Computed values

With r²SCAN, we obtain for Al₃In₂As₃P₂ in Imm2, No. 44 a density of 4.140 g/cm³, a mean distance to the nearest neighbour of 2.471 Å, a lattice constant a of 4.073 Å, a lattice constant b of 4.073 Å, a lattice constant c of 28.89 Å and a mean distance from the P site to its 4 nearest neighbours of 2.478 Å.
Calculations on ZnGeO₃ (zinc metagermanate) in C2/c, No. 15 with r²SCAN yield a density of 5.525 g/cm³, a mean distance to the nearest neighbour of 1.799 Å, a lattice constant a of 9.752 Å, a lattice constant b of 9.072 Å, a lattice constant c of 5.187 Å and a β of the conventional cell of 103.0 °.
With GGA-PBEsol, we obtain for Pb₂ZrCGe₂ in I4̄m2, No. 119 a density of 7.995 g/cm³, a mean distance to the nearest neighbour of 2.489 Å, a lattice constant a of 3.409 Å, a lattice constant c of 23.69 Å and a mean distance from the Zr site to its 4 nearest neighbours of 2.735 Å.
Calculations on Zn₂AlSbSO₅ in P1, No. 1 with r²SCAN yield a density of 5.484 g/cm³, a mean distance to the nearest neighbour of 1.937 Å, a lattice constant a of 5.211 Å, a lattice constant b of 5.332 Å, a lattice constant c of 5.532 Å and a mean distance from the Al site to its 5 nearest neighbours of 1.976 Å.